Computed values

MACE-MPA-0 (machine-learned potential) predicts that HfSeI2 [R3m] (remark: doubtful: the cell is unstable against strain in DFT) has a single-crystal elastic constant C11 of 23.83 GPa, a single-crystal elastic constant C12 of 42.79 GPa, a single-crystal elastic constant C13 of 12.71 GPa, a single-crystal elastic constant C33 of 23.17 GPa and a single-crystal elastic constant C44 of 11.96 GPa.
PBEsol gives cubic ReFeRhGe [F-43m] (remark: doubtful: the cell is unstable against strain in DFT) a single-crystal elastic constant C11 of 184.7 GPa, a single-crystal elastic constant C12 of 280.0 GPa and a single-crystal elastic constant C44 of 57.54 GPa.
r2SCAN predicts that rhombohedral LaAsO3 [R3m] (cell parameters taken from LuAsO3) has a single-crystal elastic constant C11 of 154.8 GPa, a single-crystal elastic constant C12 of 276.3 GPa, a single-crystal elastic constant C13 of 120.7 GPa, a single-crystal elastic constant C33 of 7.37 GPa and a single-crystal elastic constant C44 of -14.16 GPa.
PET-OMat-S (machine-learned potential) predicts that rhombohedral CrNbO3 [R-3c] has a single-crystal elastic constant C11 of 249.8 GPa, a single-crystal elastic constant C12 of 193.9 GPa, a single-crystal elastic constant C13 of 148.4 GPa, a single-crystal elastic constant C33 of 192.8 GPa and a single-crystal elastic constant C44 of 55.43 GPa.
PBEsol gives rhombohedral KNaLiAg3P2 [R3m] (remark: doubtful: the cell is unstable against strain in DFT) a single-crystal elastic constant C11 of 33.47 GPa, a single-crystal elastic constant C12 of 54.26 GPa, a single-crystal elastic constant C13 of 23.47 GPa, a single-crystal elastic constant C33 of 67.17 GPa and a single-crystal elastic constant C44 of 6.52 GPa.
PET-MAD-S 1.6 (machine-learned potential) predicts that tetragonal Li3BiSe4 [I4/mmm] has a single-crystal elastic constant C11 of 92.81 GPa, a single-crystal elastic constant C12 of 19.94 GPa, a single-crystal elastic constant C13 of 21.20 GPa, a single-crystal elastic constant C33 of 62.69 GPa and a single-crystal elastic constant C44 of 9.22 GPa.
MACE-MPA-0 (machine-learned potential) gives tetragonal MoRuCu [I4mm] (remark: doubtful: the cell is unstable against strain in DFT) a single-crystal elastic constant C11 of 232.7 GPa, a single-crystal elastic constant C12 of 246.0 GPa, a single-crystal elastic constant C13 of 195.3 GPa, a single-crystal elastic constant C33 of 366.9 GPa and a single-crystal elastic constant C44 of 114.8 GPa.
SevenNet-l3i5 (machine-learned potential) gives hexagonal PtNi4In [P-6m2] a single-crystal elastic constant C11 of 170.9 GPa, a single-crystal elastic constant C12 of 190.5 GPa, a single-crystal elastic constant C13 of 61.80 GPa, a single-crystal elastic constant C33 of 307.4 GPa and a single-crystal elastic constant C44 of 3.57 GPa.
r2SCAN gives rhombohedral SrCoCuZn [R3m] (remark: doubtful: the cell is unstable against strain in DFT) a single-crystal elastic constant C11 of 65.01 GPa, a single-crystal elastic constant C12 of 129.2 GPa, a single-crystal elastic constant C13 of 14.05 GPa, a single-crystal elastic constant C33 of 88.71 GPa and a single-crystal elastic constant C44 of -13.29 GPa.
PET-OMAD-S (machine-learned potential) gives cubic AgSnSb [F-43m] a single-crystal elastic constant C11 of 84.35 GPa, a single-crystal elastic constant C12 of 69.78 GPa and a single-crystal elastic constant C44 of -4.89 GPa.
MACE-MPA-0 (machine-learned potential) predicts that trigonal Cd6Ni2Pt [P-3m1] has a single-crystal elastic constant C11 of 126.6 GPa, a single-crystal elastic constant C12 of 80.03 GPa, a single-crystal elastic constant C13 of 47.85 GPa, a single-crystal elastic constant C33 of 113.6 GPa and a single-crystal elastic constant C44 of 8.44 GPa.
PET-OMat-S (machine-learned potential) gives Pd4Co4Si3Ge [I4mm] (on the lattice of Pd4Pt4Si3Ge) a single-crystal elastic constant C11 of 110.0 GPa, a single-crystal elastic constant C12 of 32.66 GPa, a single-crystal elastic constant C13 of 53.92 GPa, a single-crystal elastic constant C33 of 127.5 GPa and a single-crystal elastic constant C44 of -25.22 GPa.
SevenNet-l3i5 (machine-learned potential) predicts that rhombohedral Tl3SbF6 [R3] has a single-crystal elastic constant C11 of 27.96 GPa, a single-crystal elastic constant C12 of 28.43 GPa, a single-crystal elastic constant C13 of 9.27 GPa, a single-crystal elastic constant C33 of 10.25 GPa and a single-crystal elastic constant C44 of 4.34 GPa.
vdW-DF-cx gives rhombohedral KCl3 (potassium trichloride) [R-3m] a single-crystal elastic constant C11 of 10.02 GPa, a single-crystal elastic constant C12 of 11.34 GPa, a single-crystal elastic constant C13 of 12.11 GPa, a single-crystal elastic constant C33 of 24.18 GPa and a single-crystal elastic constant C44 of -1.54 GPa.
PBEsol gives tetragonal BaSrCo4C4 [I422] (remark: doubtful: the cell is unstable against strain in DFT) a single-crystal elastic constant C11 of 175.8 GPa, a single-crystal elastic constant C12 of 287.7 GPa, a single-crystal elastic constant C13 of 32.08 GPa, a single-crystal elastic constant C33 of 75.80 GPa and a single-crystal elastic constant C44 of 7.66 GPa.
PET-OMat-S (machine-learned potential) predicts that tetragonal SrZn6 [P4/mmm] (remark: doubtful: the cell is unstable against strain in DFT) has a single-crystal elastic constant C11 of 54.90 GPa, a single-crystal elastic constant C12 of 27.12 GPa, a single-crystal elastic constant C13 of 31.41 GPa, a single-crystal elastic constant C33 of 90.66 GPa and a single-crystal elastic constant C44 of -131.0 GPa.
PET-OMat-S (machine-learned potential) predicts that tetragonal Mn2AlGa [P4/mmm] has a single-crystal elastic constant C11 of 197.9 GPa, a single-crystal elastic constant C12 of -3.23 GPa, a single-crystal elastic constant C13 of 87.61 GPa, a single-crystal elastic constant C33 of 157.4 GPa and a single-crystal elastic constant C44 of 81.01 GPa.
PBEsol gives trigonal PbZnSnS3 [P3m1] (remark: doubtful: the cell is unstable against strain in DFT) a single-crystal elastic constant C11 of 10.59 GPa, a single-crystal elastic constant C12 of 107.2 GPa, a single-crystal elastic constant C13 of 22.62 GPa, a single-crystal elastic constant C33 of 30.76 GPa and a single-crystal elastic constant C44 of -52.51 GPa.
SevenNet-0 (machine-learned potential) predicts that trigonal Ba2I3Br [P-3m1] (remark: doubtful: the cell is unstable against strain in DFT) has a single-crystal elastic constant C11 of 19.64 GPa, a single-crystal elastic constant C12 of 44.55 GPa, a single-crystal elastic constant C13 of 9.02 GPa, a single-crystal elastic constant C33 of 10.94 GPa and a single-crystal elastic constant C44 of 6.63 GPa.
PET-OMat-S (machine-learned potential) predicts that trigonal Cs3ErV2O8 [P-3m1] has a single-crystal elastic constant C11 of 97.29 GPa, a single-crystal elastic constant C12 of 43.39 GPa, a single-crystal elastic constant C13 of 29.69 GPa, a single-crystal elastic constant C33 of 48.11 GPa and a single-crystal elastic constant C44 of 5.21 GPa.
PBEsol gives rhombohedral K3AuS2 [R32] (remark: doubtful: the cell is unstable against strain in DFT) a single-crystal elastic constant C11 of 20.03 GPa, a single-crystal elastic constant C12 of 17.03 GPa, a single-crystal elastic constant C13 of 12.74 GPa, a single-crystal elastic constant C33 of 26.03 GPa and a single-crystal elastic constant C44 of -4.58 GPa.
MACE-MPA-0 (machine-learned potential) gives tetragonal MgTiO3 (magnesium metatitanate) [P4mm] (remark: doubtful: the cell is unstable against strain in DFT) a single-crystal elastic constant C11 of 151.3 GPa, a single-crystal elastic constant C12 of 30.42 GPa, a single-crystal elastic constant C13 of 20.27 GPa, a single-crystal elastic constant C33 of 49.24 GPa and a single-crystal elastic constant C44 of -91.84 GPa.
MACE-MPA-0 (machine-learned potential) predicts that rhombohedral CaZrO3 (calcium zirconium oxide) [R-3c] has a single-crystal elastic constant C11 of 261.5 GPa, a single-crystal elastic constant C12 of 153.1 GPa, a single-crystal elastic constant C13 of 91.60 GPa, a single-crystal elastic constant C33 of 205.7 GPa and a single-crystal elastic constant C44 of 0.38 GPa.
PET-MAD-S 1.6+D3(BJ) (machine-learned potential) predicts that rhombohedral SrBi2O4 [R-3m] has a single-crystal elastic constant C11 of 120.8 GPa, a single-crystal elastic constant C12 of 106.8 GPa, a single-crystal elastic constant C13 of 21.97 GPa, a single-crystal elastic constant C33 of 55.66 GPa and a single-crystal elastic constant C44 of -5.33 GPa.
PBEsol gives trigonal CrPtGa [P3m1] (remark: doubtful: the cell is unstable against strain in DFT) a single-crystal elastic constant C11 of 235.2 GPa, a single-crystal elastic constant C12 of 163.7 GPa, a single-crystal elastic constant C13 of 102.4 GPa, a single-crystal elastic constant C33 of 265.2 GPa and a single-crystal elastic constant C44 of 0.16 GPa.
PBEsol predicts that tetragonal Ca2Lu2O5 [P4/mmm] (remark: doubtful: the cell is unstable against strain in DFT) has a single-crystal elastic constant C11 of 149.2 GPa, a single-crystal elastic constant C12 of 158.7 GPa, a single-crystal elastic constant C13 of 71.88 GPa, a single-crystal elastic constant C33 of 143.8 GPa and a single-crystal elastic constant C44 of 21.23 GPa.
PET-MAD-S 1.6 (machine-learned potential) gives rhombohedral Al4NPSb2 [R3m] a single-crystal elastic constant C11 of -668.0 GPa, a single-crystal elastic constant C12 of 815.0 GPa, a single-crystal elastic constant C13 of 45.66 GPa, a single-crystal elastic constant C33 of 164.3 GPa and a single-crystal elastic constant C44 of -37.41 GPa.
PET-MAD-S 1.6 (machine-learned potential) predicts that rhombohedral KClF6 [R-3m] has a single-crystal elastic constant C11 of 39.31 GPa, a single-crystal elastic constant C12 of 16.93 GPa, a single-crystal elastic constant C13 of 9.37 GPa, a single-crystal elastic constant C33 of 41.51 GPa and a single-crystal elastic constant C44 of -1.96 GPa.
EAM (force field) predicts that tetragonal PdCu2Al3 [P4/mmm] (remark: doubtful: it relaxed to a cell whose proportions differ from the given one's by over 8%) has a single-crystal elastic constant C11 of 81.52 GPa, a single-crystal elastic constant C12 of 101.9 GPa, a single-crystal elastic constant C13 of 89.74 GPa, a single-crystal elastic constant C33 of 177.8 GPa and a single-crystal elastic constant C44 of 38.46 GPa.
PET-OMat-S (machine-learned potential) predicts that cubic In2Pb [Fm-3m] has a single-crystal elastic constant C11 of 27.83 GPa, a single-crystal elastic constant C12 of 36.57 GPa and a single-crystal elastic constant C44 of -11.26 GPa.
PET-OMat-S (machine-learned potential) gives cubic Pb3ZnS4 [P-43m] a single-crystal elastic constant C11 of 46.68 GPa, a single-crystal elastic constant C12 of 38.06 GPa and a single-crystal elastic constant C44 of -9.82 GPa.
MACE-MPA-0 (machine-learned potential) gives rhombohedral CsLuCl2Br2 [R3m] a single-crystal elastic constant C11 of -21.89 GPa, a single-crystal elastic constant C12 of 68.16 GPa, a single-crystal elastic constant C13 of 15.39 GPa, a single-crystal elastic constant C33 of 31.53 GPa and a single-crystal elastic constant C44 of 9.88 GPa.